Calculated properties

With r2SCAN+rVV10, we obtain for the reaction SiH4(g) → SiH3* + H* (dissociative adsorption) at the two atoms of one dimer (bare Si and bare Si) on clean Si(001)-2×1, with one Ge atom just under the site (2.36 nm² cell) (remark: this method missed its lab check on barriers) an activation energy from the adsorbed state of 0.23 eV, a ΔETS with reactants at infinite separation as reference of -0.19 eV and a reverse reaction barrier of 2.10 eV.
With optB88-vdW//r2SCAN+rVV10, we obtain for the reaction PhPO3H2 → C6H6O3P* + H* (by O-H scission, opening one of the surface's Si-O bonds; PhPO3H2 = phenylphosphonic acid) on amorphous SiO2 with 4.1 OH per 100 Å² of surface (1.45 nm² periodic slab model) (remark: r2SCAN+rVV10 missed its lab check on barriers; one patch of a glass that a learned potential made; the slab has a lower form) an activation barrier from the adsorbed state of 1.44 eV and a ΔE‡ relative to the separated reactants of -0.45 eV.
Calculations on the reaction N-H* + RuCp2 → N-Ru(C5H5)* + CpH (RuCp2 = bis(cyclopentadienyl)ruthenium) on β-Si3N4(0001) with 6.0 OH and 6.0 NH per nm² (1.50 nm² cell) with ωB97M-V//r2SCAN+rVV10 (remark: r2SCAN+rVV10 missed its lab check on barriers; a higher saddle may lie on the way; a lower path may exist; a structure isn't fully relaxed; the slab has a lower form) yield an activation barrier from the adsorbed state of 2.86 eV and a ΔE‡ relative to the separated reactants of 2.10 eV.
With r2SCAN+rVV10, we obtain for the reaction aniline → C6H6N* + H* (by C-H scission) on clean Cu(110) (1.08 nm² periodic slab model) (remark: this method missed its lab check on barriers) an activation barrier from the adsorbed state of 1.32 eV and a ΔE‡ relative to the separated reactants of -0.38 eV.